We ran DFT-PBEsol on Zn₂Au₂Ca₃Sb₄ (P3̄m1, No. 164) (+2.4% biaxial strain in the (0001) plane, other dimensions held) and found that its density of states within about 0.4 eV of the Fermi energy is 0.140 states/eV per atom, its strain energy is 13.49 meV atom⁻¹ and its avg. in-plane stress (+ = tension) is 3.595 GPa.